First-principles data

Zr3GeO8 (Immm) (-1% uniaxial strain along [010]) was studied in DFT (PBE), where its E_strained − E_unstrained equals 1.525 meV atom⁻¹ and its σ_uniaxial (tensile > 0) equals -3.671 GPa.
Within DFT-LDA, PbTiO3 (P4mm) ((001)-plane biaxial strain: +2.4%) is found to have an E_strained − E_unstrained of 10.90 meV atom⁻¹ and an average in-plane stress (tensile positive) of 6.326 GPa.